Computed values

At the SCAN level, orthorhombic PbZnTa2 (space group Pmmm) shows a density of states within about 0.2 eV of the Fermi energy of 0.517 states/eV per atom. According to DFT-PBEsol, trigonal ordered In0.75Al0.25N (space group P3m1) has a calculated Eg of 0.23 eV.